* Hf2S [P-3m1], (11-20) surface, 10.3 Å film: r2SCAN meta-GGA electronic density of states near the Fermi level (within about 0.2 eV) 0.482 states/eV per atom
* ScHf3C2S2 [P3m1]: HSEsol electronic density of states near the Fermi level (within about 0.2 eV) 0.281 states/eV per atom
* Na2AgAuTe2 [P-6m2]: r2SCAN meta-GGA electronic density of states near the Fermi level (within about 0.2 eV) 0.025 states/eV per atom
* Ti6RhCu(100) surface [I4/mmm], 8.5 Å thin film: DFT-LDA electronic density of states near the Fermi level (within about 0.2 eV) 1.398 states/eV per atom
* VZnGa2, (100)-oriented slab, thickness ≈ 9 Å, Mo substituted for the outermost V: HSE06 hybrid DFT electronic density of states near the Fermi level (within about 0.2 eV) 0.361 states/eV per atom, spin polarization ratio near the Fermi energy -20.85 %, highest spin moment of any atom 1.882 μ_B
* Pt4SSe4Te3 [Pm], two-dimensional (2D) nanosheet, 2-layer slab: DFT-LDA electronic density of states near the Fermi level (within about 0.2 eV) 0.271 states/eV per atom
* HfPdSb(010) surface [Pnma], 8.7 Å thin film: HSE06 hybrid DFT electronic density of states near the Fermi level (within about 0.2 eV) 0.453 states/eV per atom
* Co2Pt2Ni5(100) surface [C2/m], 10.2 Å thin film: r2SCAN meta-GGA electronic density of states near the Fermi level (within about 0.2 eV) 0.971 states/eV per atom, spin polarization ratio near the Fermi energy -72.99 %, highest spin moment of any atom 2.198 μ_B
* Hf4MnFe3 [P4/mmm], (110) surface, 6.6 Å film: DFT (PBEsol) electronic density of states near the Fermi level (within about 0.2 eV) 1.081 states/eV per atom, spin polarization ratio near the Fermi energy -42.03 %, highest spin moment of any atom 2.569 μ_B
* La3FeGa3Ge2(10-10) surface [P-62m], 6.2 Å thin film: DFT (PBEsol) electronic density of states near the Fermi level (within about 0.2 eV) 1.047 states/eV per atom
* PdCuZnAl(110) surface [P4mm], 8.6 Å thin film: r2SCAN meta-GGA electronic density of states near the Fermi level (within about 0.2 eV) 0.319 states/eV per atom
* Nb5Co(100) surface [Cmmm], 9.1 Å thin film: DFT-LDA electronic density of states near the Fermi level (within about 0.2 eV) 1.229 states/eV per atom
* NbRhNi2(001) surface [Pmmn], 13.8 Å thin film: HSE06 hybrid DFT electronic density of states near the Fermi level (within about 0.2 eV) 0.406 states/eV per atom
* vanadium digermanide(11-20) surface [P6_222], 4.0 Å thin film: BEEF-vdW electronic density of states near the Fermi level (within about 0.2 eV) 0.725 states/eV per atom
* Mg6MnGa2, (10-10)-oriented slab, thickness ≈ 14 Å, indices referred to the ordered cell, Sn substituted for the outermost Ga: DFT (PBEsol) electronic density of states near the Fermi level (within about 0.2 eV) 0.631 states/eV per atom, spin polarization ratio near the Fermi energy -33.15 %, highest spin moment of any atom 3.211 μ_B
* FeGa2Al6(10-10) surface [P-62m], 6.1 Å thin film: MS-B86bl electronic density of states near the Fermi level (within about 0.2 eV) 0.407 states/eV per atom, spin polarization ratio near the Fermi energy -19.68 %, highest spin moment of any atom 1.301 μ_B
* YZrAs [I4/mmm], (100) surface, 8.1 Å film: MGGAC electronic density of states near the Fermi level (within about 0.2 eV) 0.978 states/eV per atom
* In8GaSn6(0001) surface [R-3], 12.7 Å thin film: HSE06 hybrid DFT electronic density of states near the Fermi level (within about 0.2 eV) 0.415 states/eV per atom
* BaAg2Sn2(100) surface [I4/mmm], 4.8 Å thin film: DFT (PBEsol) electronic density of states near the Fermi level (within about 0.2 eV) 0.835 states/eV per atom
* Fe5PtPdNi3 [Amm2], (010) surface, 3.6 Å film: SOGGA electronic density of states near the Fermi level (within about 0.2 eV) 0.958 states/eV per atom, highest spin moment of any atom 2.992 μ_B
* GeSeTe [P21/m], sheet, 2 layers: r2SCAN+rVV10 electronic density of states near the Fermi level (within about 0.2 eV) 0.043 states/eV per atom
* Mn2AlO6 [P-31m], (10-10) surface, 16.3 Å film: r2SCAN+rVV10 electronic density of states near the Fermi level (within about 0.2 eV) 0.392 states/eV per atom, spin polarization ratio near the Fermi energy 99.96 %, highest spin moment of any atom 2.488 μ_B
* Ag6Cu [R-3]: HSE06 hybrid DFT electronic density of states near the Fermi level (within about 0.2 eV) 0.225 states/eV per atom
* NbRuRhAl [P4mm]: HSE06 hybrid DFT electronic density of states near the Fermi level (within about 0.2 eV) 0.456 states/eV per atom, average Fermi velocity 5.001 10⁵ m/s
* V2Se [P4/nmm]: r2SCAN meta-GGA electronic density of states near the Fermi level (within about 0.2 eV) 0.772 states/eV per atom
* BaZnGe [P6_3/mmc]: DFT (PBEsol) electronic density of states near the Fermi level (within about 0.2 eV) 0.305 states/eV per atom
* SrPdRuGe2(100) surface [I-4m2], 4.2 Å thin film: r2SCAN+SOC (remark: doubtful) electronic density of states near the Fermi level (within about 0.2 eV) 0.547 states/eV per atom
* Ti5Si(100) surface [Cmmm], 3.9 Å thin film: HSE06 hybrid DFT electronic density of states near the Fermi level (within about 0.2 eV) 0.742 states/eV per atom
* CaZnSi [P6_3/mmc]: DFT-LDA electronic density of states near the Fermi level (within about 0.2 eV) 0.200 states/eV per atom
* Ru5Co3 [P3m1]: DFT (PBEsol) electronic density of states near the Fermi level (within about 0.2 eV) 0.997 states/eV per atom, spin polarization ratio near the Fermi energy -3.69 %, VRH shear modulus G 165.8 GPa, polycrystalline Young's modulus (Hill) 419.6 GPa, elastic tensor component C11 541.7 GPa, elastic tensor component C12 192.8 GPa
* La2Sb(100) surface [Pnma], 10.3 Å thin film: r2SCAN meta-GGA electronic density of states near the Fermi level (within about 0.2 eV) 1.111 states/eV per atom
* AgAuPdSn [P3m1], (11-20) surface, 7.7 Å film: DFT (PBEsol) electronic density of states near the Fermi level (within about 0.2 eV) 0.341 states/eV per atom